Computed values

Ba1 Hf1 O6 Sc2 in P4/mmm | r²SCAN+rVV10 | hole mass (harmonic mean over directions) 1.055 m_e
Pd3NiGe2Si2 in Pm, -1.5% uniaxial strain along [100] | MACE-MPA-0 (machine-learned potential) | energy relative to the unstrained cell 1.424 meV/atom | uniaxial stress, positive in tension -2.041 GPa